First-principles data

With HSE06 hybrid DFT, we obtain for a Si vacancy with 4 N in place of 4 C beside it near the interface of SiO2 on the polar faces of 4H-SiC (3.2 Å into the 4H-SiC from interface 1, the Si face, (0001), of 4H-SiC against SiO2) (remark: one site in one model; the defect moves or rebonds away from this site; not checked against measurements) a passivation reaction energy (negative if exothermic) exchanging atoms with N2 molecules and graphite (Fermi level at mid-gap of 4H-SiC) of -12.13 eV.